| crystal | symmetry | functional | mixing energy relative to GeSiO$_{4}$ and CSiO$_{4}$ in the C2221 structure [meV atom⁻¹] |
|---|---|---|---|
| Ge$_{3}$CSi$_{4}$O$_{16}$ | #5 | r2SCAN | 5.457 |